Computed values

When BaMoPO6 [P312] is calculated with PBE0, the net moment is 0.11 μB/atom. When TaSn3SSe7 [P3m1] is calculated with r²SCAN+D3(BJ)-ATM, the volume is 25.0 Å³/atom. When Cu2CdSnS4 [C2] is calculated with HSE06, the theoretical band gap is 1.09 eV. Measurements on Cu2CdSnS4 (I-42m) find a band gap of 1.37 eV. When K2MnGeF6 [R-3] is calculated with HSE06, the net moment is 0.50 μB/atom.